Calculated properties

Calculations on the 12 non-hydroxyl O atoms (those within 4 Å of the defect) at interstitial H (charge -1; as a hydroxyl; nearest metals Zn at 2.4 Å, Zn at 2.4 Å, Ga at 2.5 Å, In at 2.9 Å and Ga at 2.9 Å) in a-InGaZnO₄ (low density, 5.53 g/cc) with r2SCAN (remark: not checked against measurements; a learned potential made the glass; metals trap two of the electrons, and in HSE06 such forms are almost never as stable as charge +1; includes a lasting rearrangement of the glass; without the cell's charged background, about 0.2 eV higher per unit of positive charge) yield an average initial-state O 1s core-level binding energy shift relative to the same atoms in the defect-free structure of -0.05 eV.